Calculated properties

Formula	Space group	Case	Theory	Result
theta-Al2O3	C2/m	vacancy of O, charge -1, spin 1/2, on the O site with 3 Al at a mean 1.79 Å, about Cs symmetry, nucleus: Al with 3 O at 1.81 to 1.88 Å and 1 Al at 2.46 Å, 3.04 Å from the atom with the most spin, mean of 2 alike	DD-PBE0 on HSE06 geometries	quadrupole coupling constant CQ(²⁷Al) -13.2 MHz; integrated spin magnetization in the atom's Voronoi volume 0.191 electrons
AlN	-	C_Al, charge 0, spin 1/2, about Cs symmetry, nucleus: Al with 4 N at 1.87 to 2.03 Å, 3.15 Å from the atom with the most spin	HSE	quadrupole coupling constant CQ(²⁷Al) -7.97 MHz; quadrupolar asymmetry parameter ηQ 0.44; integrated spin magnetization in the atom's Voronoi volume 0.029 electrons; s-orbital spin population in the atom's PAW sphere 0.009 electrons; p contribution to the site's PAW-sphere spin magnetisation 0.011 electrons; Nd↑ − Nd↓ in the atom's PAW sphere 0.001 electrons